Cs₂RbMgCl₅ in Immm was studied in r2SCAN+rVV10, where its mean Bader charge (Cs) equals 0.85 e, its mean Bader charge (Rb) equals 0.89 e, its mean Bader charge (Mg) equals 1.74 e and its mean Bader charge (Cl) equals -0.87 e.
MgZrAg₂ in Fm-3m was studied in r²SCAN, where its mean Bader charge (Mg) equals 1.55 e, its mean Bader charge (Zr) equals 1.46 e and its mean Bader charge (Ag) equals -1.51 e.
Within r²SCAN, Li4TlBiO6 in C2 is found to have a mean Bader charge (Li) of 0.91 e, a mean Bader charge (Tl) of 1.54 e, a mean Bader charge (Bi) of 2.52 e and a mean Bader charge (O) of -1.28 e.
Within r²SCAN, NbCuZnAl in Pmmm is found to have a mean Bader charge (Nb) of 0.43 e, a mean Bader charge (Cu) of -0.67 e, a mean Bader charge (Zn) of -0.42 e and a mean Bader charge (Al) of 0.66 e.
K₃Fe(CN)₆ in P2₁/c was studied in r²SCAN, where its mean Bader charge (K) equals 0.89 e, its mean Bader charge (Fe) equals 1.22 e, its mean Bader charge (C) equals 0.82 e and its mean Bader charge (N) equals -1.46 e.
LaPt₃Ga₂ in P6/mmm was studied in r²SCAN, where its mean Bader charge (La) equals 1.70 e, its mean Bader charge (Pt) equals -0.95 e and its mean Bader charge (Ga) equals 0.57 e.
Y2MgAg3 in P-3m1 was studied in r²SCAN, where its mean Bader charge (Y) equals 1.63 e, its mean Bader charge (Mg) equals 1.45 e and its mean Bader charge (Ag) equals -1.57 e.
Rb₃KAg₂As₂ in Pm was studied in r2SCAN+rVV10, where its mean Bader charge (Rb) equals 0.72 e, its mean Bader charge (K) equals 0.75 e, its mean Bader charge (Ag) equals -0.25 e and its mean Bader charge (As) equals -1.21 e.
EuRu(PO₄)₂ in C2/m was studied in r²SCAN, where its mean Bader charge (Eu) equals 2.02 e, its mean Bader charge (Ru) equals 1.86 e, its mean Bader charge (P) equals 3.87 e and its mean Bader charge (O) equals -1.45 e.
Within r2SCAN+rVV10, Sr4SbS2 in Cmcm is found to have a mean Bader charge (Sr) of 1.39 e, a mean Bader charge (Sb) of -2.06 e and a mean Bader charge (S) of -1.57 e.
Within r²SCAN, La₂Au₃Zn₄In in P-4m2 is found to have a mean Bader charge (La) of 1.63 e, a mean Bader charge (Au) of -1.20 e, a mean Bader charge (Zn) of 0.08 e and a mean Bader charge (In) of 0.00 e.
Within r2SCAN+rVV10, C₁₆H₁₈O₂ in C2/c is found to have a mean Bader charge (C) of 0.10 e, a mean Bader charge (H) of 0.04 e and a mean Bader charge (O) of -1.16 e.
Li₂Tl₂IrO₆ in C2/m was studied in r²SCAN, where its mean Bader charge (Li) equals 0.91 e, its mean Bader charge (Tl) equals 1.38 e, its mean Bader charge (Ir) equals 1.90 e and its mean Bader charge (O) equals -1.08 e.
Within r2SCAN+rVV10, KSeH in P2₁/m is found to have a mean Bader charge (K) of 0.81 e, a mean Bader charge (H) of -0.14 e and a mean Bader charge (Se) of -0.67 e.
BaSi2TeO8 in C2/m was studied in r²SCAN, where its mean Bader charge (Ba) equals 1.71 e, its mean Bader charge (Si) equals 3.31 e, its mean Bader charge (Te) equals 3.64 e and its mean Bader charge (O) equals -1.50 e.
Cs₂LiBiF₆ in Fm-3m was studied in r²SCAN, where its mean Bader charge (Cs) equals 0.91 e, its mean Bader charge (Li) equals 0.93 e, its mean Bader charge (Bi) equals 2.18 e and its mean Bader charge (F) equals -0.82 e.
TlCrGe2Cl8 in P-3 was studied in r2SCAN+U+rVV10, where its mean Bader charge (Tl) equals 0.81 e, its mean Bader charge (Cr) equals 1.65 e, its mean Bader charge (Ge) equals 1.19 e and its mean Bader charge (Cl) equals -0.60 e.
Within r²SCAN, Sr(OH)I in Pnma is found to have a mean Bader charge (Sr) of 1.62 e, a mean Bader charge (O) of -1.36 e, a mean Bader charge (H) of 0.54 e and a mean Bader charge (I) of -0.80 e.
CaMg₂(PO₄)₂ in P-3 was studied in r²SCAN, where its mean Bader charge (Ca) equals 1.69 e, its mean Bader charge (Mg) equals 1.77 e, its mean Bader charge (P) equals 3.89 e and its mean Bader charge (O) equals -1.62 e.
Within r2SCAN+rVV10, HfTiTe₃ in P2₁/m is found to have a mean Bader charge (Hf) of 1.64 e, a mean Bader charge (Ti) of 1.37 e and a mean Bader charge (Te) of -1.00 e.
Within r²SCAN, Ru₄Ir₅ in I4/mmm is found to have a mean Bader charge (Ru) of 0.24 e and a mean Bader charge (Ir) of -0.19 e.
Within r²SCAN, Na₂Hg₂IrO₆ in C2/m is found to have a mean Bader charge (Na) of 0.88 e, a mean Bader charge (Hg) of 0.93 e, a mean Bader charge (Ir) of 2.22 e and a mean Bader charge (O) of -0.98 e.
CuZn₂ in Cmcm was studied in r²SCAN, where its mean Bader charge (Cu) equals -0.18 e and its mean Bader charge (Zn) equals 0.09 e.
NbPt9Zn2 in P4/mmm was studied in r²SCAN, where its mean Bader charge (Nb) equals 1.75 e, its mean Bader charge (Pt) equals -0.37 e and its mean Bader charge (Zn) equals 0.78 e.